DFT results

Compound & Symmetry & Functional & Result \\
\hline
monoclinic Mo$_{3}$U$_{2}$Ge$_{4}$ & P2$_{1}$/c, No. 14 & DFT (r2SCAN) & U 6d PDOS at E$_{F}$ (states/eV/U atom) 0.20; U 5f PDOS at E$_{F}$ (states/eV/U atom) 1.42; Mo 4d PDOS at E$_{F}$ (states/eV/Mo atom) 0.90; Ge 4s PDOS at E$_{F}$ (states/eV/Ge atom) 0.008; Ge 4p PDOS at E$_{F}$ (states/eV/Ge atom) 0.096 \\
Ag & R-3m & DFT (r2SCAN) & CIE 1976 lightness 97; CIELAB a* 0.00; colour coordinate b* 2; chroma C* 2 \\